First-principles data

| compound | symmetry | system | method | remark | result |
|---|---|---|---|---|---|
| InCl3 adsorbate on bixbyite In2O3(111) bearing 10.1 F per nm² from fluorination | - | adsorbed without dissociation, 0.56/nm² | r²SCAN+rVV10 | one of several forms of this termination; a bond of the surface opens | deformation energy of the surface 1.73 eV; deformation energy of the adsorbate 0.99 eV; interaction energy of the deformed adsorbate and surface -5.19 eV; nonlocal dispersion term of the adsorption energy -0.43 eV; zero-point energy change on adsorption 0.04 eV; highest harmonic wavenumber of the adsorbate 377 cm-1 |
| the gas-phase ion-pair formation e⁻ + NMe → N⁺ + CH3⁻ + e⁻ | - | - | B2GP-PLYP-D3(BJ)//ωB97X-D3(BJ) | not checked against measurements | thermochemical threshold energy at 0 K 17.62 eV |
| gas-phase ion-pair formation e⁻ + MoOCl(OtBu) → MoO(OtBu)⁺ + Cl⁻ + e⁻ | - | - | PBE0-D3(BJ)//ωB97X-D3(BJ) | not checked against measurements | thermochemical threshold energy at 0 K 8.26 eV |
| CHCHCHC* dissociation into CHCHC* + CH* on the silicon-terminated (210) surface of TiSi (b < c < a setting) | - | - | harmonic transition-state theory on RPBE//rev-vdW-DF2 | - | log10 of the forward rate constant in s⁻¹ (200 °C) -4.4; log10 of the forward rate constant in s⁻¹ (300 °C) -1.3; log10 of the forward rate constant in s⁻¹ (400 °C) 0.9; log10 of the backward rate constant in s⁻¹ (300 °C, per site at unit coverages) 2.8 |
| aqueous conversion of [Hg(C3H4N2)(H2O)5]²⁺ (octahedral, singlet, ligand bound by 1 ring N, protonated at ring N) to [Hg(C3H4N2)(H2O)4]²⁺ (trigonal bipyramidal, singlet, ligand bound by 1 ring N, protonated at ring N) | - | balanced by liquid water; ligand, in any protonation state: pyrazole | ωB97M-V/SMD//B3LYP-D4 with 12 explicit outer waters and a learned potential's vibrations | not checked against measurements; unsure by about 10 kJ/mol | standard Gibbs energy change at 25 °C 7.0 kJ/mol |
| the reaction MoHO2Cl* → MoO2Cl* + H* on Mo(110) | - | - | harmonic transition-state theory on RPBE//rev-vdW-DF2 | the barrier may be too low, as DFT didn't follow the whole path | log10 of the forward rate constant in s⁻¹ (200 °C) 5.1; log10 of the forward rate constant in s⁻¹ (300 °C) 6.5; log10 of the forward rate constant in s⁻¹ (400 °C) 7.4; log10 of the backward rate constant in s⁻¹ (300 °C, per site at unit coverages) 6.3 |
| β-trisilicon tetranitride | P63/m, #176 | substitutional tantalum on the silicon site, charge 0, spin 1/2, about Cs symmetry, nucleus: N with 2 Si at 1.69 to 1.71 Å and 1 Ta at 1.94 Å, 1.94 Å from the atom with the most spin, mean of 2 alike | HSE06 | - | net p spin on the atom (in its PAW sphere) -0.002 electrons |
| Nb on Pt's site in free-standing monolayer 1T-PtSe2 | - | - | dielectric-dependent range-separated hybrid r²SCAN | - | most stable charge with Fermi level in mid gap 0.00 e; highest stable charge 1 e; lowest stable charge -1 e |
| tetragonal P42/nmc ZrO2 with Sm substituting 12.5% of the cation sites and charge-compensating vacancies on 3.12% of the O sites | - | cell and ions relaxed to zero stress, single Zr28Sm4O62 SQS cell | r²SCAN+rVV10 | - | density 6.274 g/cm³ |
| hydroxylated monoclinic ZrO2(-111), with 4.5 bridging OH per nm² | - | reaction C6H11O* + H2O → C6H12O + OH* at a full inhibitor layer of 3-hexyne (bound by hexyne + H* → C6H11*; 3.0 per nm²), 1.33 nm² cell, gas at 10 Pa | transition-state theory on optB88-vdW//r²SCAN+rVV10 | r2SCAN+rVV10 missed its lab check on layers' densities and losses | Arrhenius activation energy of desorption of the gaseous product (250 °C) 1.01 eV; log10 of the rate constant of desorption of the gaseous product in s⁻¹ (250 °C) 8.6 |
| 180° DW on (10-10) in wurtzite-type Al0.796Sc0.204N | - | IDB* (zigzag) domain wall, one random supercell of 216 sites, no configurational averaging | HSE06 on r²SCAN+rVV10 geometries | not checked against measurements | wall energy 181 mJ/m² |
| Al-doped rutile TiO2 with 2 Al replacing Ti and 1 O vacancy per 8 formula units | - | most energetically favorable configuration examined, (100) film epitaxially constrained to the RuO2 lattice, symmetry P1, ideal rutile parent-cell axes | PBEsol | the same calculation in PBEsol on the r2SCAN+rVV10 structure missed its lab check; functionals give different space groups | optical permittivity along a 5.64; optical permittivity along b 5.63; optical permittivity along c 6.28 |
| AlH(CH3)I(ads) → Al(CH3)I(ads) + H(ads) on Al-terminated γ-TiAl(110) | - | - | rev-vdW-DF2 | this method puts whole depositions too far uphill | reaction energy (each species adsorbed separately) -0.50 eV |
| the reaction CH2C(CH2)NH2* → CH2C(CH)NH2* + H* on Mo/N-terminated β-Mo2N(001) | - | - | optB88-vdW//rev-vdW-DF2 | not checked against measurements; the program warned about an electronic state | reaction energy (each species adsorbed separately) -0.15 eV |
| amorphous indium-zinc oxide (1:2 In:Zn) | - | O atom (bonded to 1 In and 3 Zn; 3.46 Å from the defect) at interstitial H (charge +1; as a hydroxyl; nearest metals Zn at 2.5 Å, Zn at 2.6 Å, In at 2.6 Å, In at 2.6 Å and Zn at 2.8 Å) | LAK on r²SCAN geometries | such values missed their lab check; a learned potential made the glass | quadrupole coupling C_Q of ¹⁷O 1.72 MHz |
| wurtzite zinc monoxide | P63mc, #186 | substitutional silicon on the zinc site, charge +2, C3v symmetry, local vibrational mode: the 2nd highest of 3, mainly a stretch of O-Si | r2SCAN | its lab check passed, but had no case like this | harmonic wavenumber 822 cm-1; harmonic wavenumber (³⁰Si in place of ²⁸Si at the defect's Si) 810 cm-1; harmonic wavenumber (¹⁸O in place of ¹⁶O at an O 1.67 Å from the defect's Si) 808 cm-1 |
| (111) intrinsic stacking fault in a random fcc Cu0.917Ge0.083 alloy | - | no solute enrichment or depletion | RPBE on r²SCAN geometries | the same calculation in r2SCAN missed its lab check | fault energy -2.9 mJ/m² |
| pristine RuAl (110) facet | - | O atom (bonded to C; one of 3 alike) of intact adsorbed Mo(CO)6, θ = 1.00 nm⁻² | r²SCAN on r²SCAN+rVV10 geometries | at best metastable, as a reacted form is lower; a charge-transfer final state, so the main line may lie higher | Bader charge of O (with the core hole, counting its charge) -0.71 e; adsorbate's gain of Bader electrons with the core hole (which overstates the charge transfer) 0.85 |
| Si(100)-(2×1):H,OH in which every dimer carries one OH and one H and every OH sits on the same side of the row | - | etch step (*Si)2(*SiH)Si(OH) + HCl(g) → (*Si)2(*SiH)SiCl + H2O(g) (HCl replacing OH), 1.18 nm^2 surface supercell | ωB97M-V//r²SCAN+rVV10 | not checked against measurements | adsorption energy before reaction (negative if bound) -0.44 eV; reaction energy (from the separated reactants to the separated products) -0.21 eV; reaction energy (from the separated reactants to the adsorbed products, before desorption) -0.71 eV; desorption energy of the gaseous product 0.50 eV |
| perovskite-phase SrHfO3 with Ga occupying 1 of the Hf sites and F occupying 1 of the O sites in 8 formula units | - | lowest-energy configuration found, zero stress, space group P1, pseudocubic axes a ≤ b ≤ c, single-domain response at 0 K and constant strain | r²SCAN+rVV10 with PBEsol's Born charges and ε∞ | this method missed its lab check | lowest principal static permittivity 22.6; middle principal static permittivity 24.8; highest principal static permittivity 30.6 |
| reaction Pt(Cp)* + H* → Pt* + CpH* on Si-terminated PtSi(011) (axes b < a < c) | - | - | r²SCAN+rVV10//rev-vdW-DF2 | the same calculation in rev-vdW-DF2 missed its lab check; only an estimate, as no saddle converged | activation barrier from the separately adsorbed reactants 1.81 eV |
| hydrogen interstitial close to the amorphous Al2O3/amorphous InGa3Zn2O8 interface | - | 0.6 Å from interface 1 in a-InGa3Zn2O8, bonded to 1 O for q = +1 and to 1 Zn for q = -1, E_F at the VBM of a-InGa3Zn2O8, relative to H2 molecules | HISS | one site in one model; not checked against measurements | formation energy (charge +1) -3.80 eV; formation energy (charge 0) 2.37 eV; formation energy (charge -1) 4.59 eV |
| amorphous InGaZnO4 of low density (4.75 g/cm³) | - | O atom (bonded to 2 In, 1 Ga and 1 Zn; 2.80 Å from the defect) at an O vacancy (charge +2; the missing O was bonded to 1 In and 3 Zn; nearest metals In at 2.0 Å, Zn at 2.0 Å, Zn at 2.3 Å, Zn at 3.1 Å and Zn at 3.2 Å) | r2SCAN | such values missed their lab check; a learned potential made the glass | quadrupole coupling C_Q of ¹⁷O 2.86 MHz; field-gradient asymmetry η 0.59 |
| reaction W2Cl10(cr) = W2Cl10(g) | - | 1-formula-unit primitive cell of a hypothetical P-1 molecular crystal, packed as in the analogous Mo compound | rev-vdW-DF2 | this method missed its lab check on differences between like compounds; the crystal's electronic state is unsure; this functional's sublimation energies depend on the pseudopotentials | static sublimation energy (no vibrations) 135.6 kJ/mol; sublimation enthalpy at 298 K 130.7 kJ/mol; energy to separate the crystal into unrelaxed molecules 136.9 kJ/mol; energy change of a free molecule on relaxing from its shape in the crystal -1.3 kJ/mol |